1. orthorhombic CuMnZrS4 in #74: PET-OMat-S (machine-learned potential) G_VRH 22.62 GPa, E_VRH 60.16 GPa, polycrystalline Poisson's ratio ν (Hill average) 0.330, polycrystalline longitudinal elastic wave velocity v_l 4.605 km s⁻¹, polycrystalline shear wave velocity 2.320 km s⁻¹, θ_D from elastic constants 289.9 K
2. Ag3SO3F3 in R3: SevenNet-0 (machine-learned potential) (remark: doubtful: the cell is unstable against strain in DFT) c11 17.31 GPa, c12 29.46 GPa, c13 6.31 GPa, c33 19.82 GPa, c44 0.43 GPa
3. rhombohedral Ca4Ag3Ge in #166, uniaxial [11-20] strain of +1.6%: PBEsol cell volume per atom 23.9 Å3/atom
4. Rh3Pb2S2 in R-3m: rVV10+SOC DOS within ~0.2 eV of E_F 0.556 states/eV per atom
5. hexagonal Hf3Zr3VBi2 in #189: HSE06 cell volume per atom 22.3 Å3/atom
6. monoclinic AgInTeSe in #5: PBEsol calculated energy gap 0.00 eV
7. triclinic C10H6Se2 in #2, +1% biaxial strain parallel to (001): HSEsol calculated energy gap 3.09 eV
8. chalcopyrite CuAlTe2, uniaxial [100] strain of +0.8%: PET-OMat-S (machine-learned potential) cell volume per atom 28.0 Å3/atom
9. EuCo4As3 in P4/mmm: MACE-MPA-0 (machine-learned potential) (remark: without LO-TO splitting) highest-frequency Γ mode without LO–TO splitting 300 cm^-1
10. triclinic Na4Li4HfSnO8 in #2: M08-SO calculated direct gap E_g,dir 6.456 eV
11. tetragonal IrMn2Al3 in #123: PBEsol+DMFT calculated energy gap 0.00 eV
12. tetragonal ZrGe5As8 in #82: OFR2 DOS within ~0.4 eV of E_F 0.333 states/eV per atom